HSE06 hybrid DFT predicts that Pd5Te [C2/m] (remark: doubtful: it includes the strain energy of another functional's geometry) has an energy of formation of -0.39 eV/atom. DFT (PBEsol) gives the (10-10) surface of Sc4AgCu2Ga [R-3m] (6.7 Å film) a work function of 3.42 eV. DFT (PBEsol) predicts that Hf2ZrCo3 [P4/mmm] has a density of states within about 0.4 eV of the Fermi level of 0.954 states/eV per atom, a spin polarisation near the Fermi level of -4.07 % and a largest spin moment on one atom of 0.828 μB. rigid-ion Morse (force field) gives MgZnTi2O6 [R3] a shear modulus (Hill average) of 75.78 GPa, a Young's modulus (Hill average) of 197.1 GPa, an energy of mixing from ZnTiO3 and MgTiO3 in the R-3 structure of 0.081 meV/atom, a Poisson's ratio (Hill average) of 0.301, a longitudinal speed of sound in a polycrystal of 7.716 km/s and a transverse speed of sound in a polycrystal of 4.119 km/s. r2SCAN meta-GGA predicts that the (11-20) face of VCrRbCl6 [No. 149] (9.3 Å thick film) has a surface energy of 0.33 J/m2. r2SCAN meta-GGA gives MgNb2O6 [P21/c] a lattice constant a of 5.229 Å, a lattice constant b of 4.779 Å and a lattice constant c of 9.950 Å. r²SCAN+SOC gives the (111) face of UGe3 [No. 221] (7.2 Å thick film) a work function of 4.10 eV. DFT-LDA gives neutral Vac_P in Rb2AsP2 [No. 69] (periodic cell with 30 atoms) a theoretical gap between filled and empty levels of 0.000 eV. r2SCAN meta-GGA gives Ti substituting for Hf in ScHfN2 [P4/mmm] (1 in 8) a density of states within about 0.4 eV of the Fermi level of 0.229 states/eV per atom. PET-MAD-S 1.6 (machine-learned potential) gives neutral Vac_Pd (next to 7 Ag, 1 Mg and 4 Pd) in Ag5Pd6Mg [No. 12] (36-atom supercell, elemental reference states) a defect formation energy of 0.95 eV. DFT (PBEsol) gives Zn3Mg2S4Se [No. 8] a lowest optical phonon at the zone centre (negative if imaginary) of 58.06 cm⁻¹. HSE06 hybrid DFT predicts that the (001) face of SnCdK2S4 [No. 121] (6.7 Å thick film) has an ionization energy of 6.80 eV. HSE06 hybrid DFT predicts that HfSnO4 [Cmmm] has a volume of 12.3 Å³/atom. r2SCAN meta-GGA predicts that the (110) surface of HfTiCoIn [P4mm] (8.4 Å film) (remark: doubtful) has a work function of 4.23 eV. HSE06 hybrid DFT gives Ni4Y2GeAs3 [No. 115] a density of states within about 0.4 eV of the Fermi level of 0.351 states/eV per atom. GW (G0W0 from r²SCAN) predicts that N_O (site 3 of 7) in Zr2La2GeO9 [No. 12] (1 of 18 replaced) has a theoretical widest gap near the Fermi level of 2.611 eV and a theoretical gap between filled and empty levels of 2.611 eV.